DFT results

We ran rev-vdW-DF2 on Ru(CH3NC(CH3)NCH2)(Me-amd) adsorbed on Al-terminated RuAl(100) (Me-amd: N,N'-dimethylacetamidinate) and found that its longest ruthenium-nitrogen bond length in the adsorbate is 2.32 Å.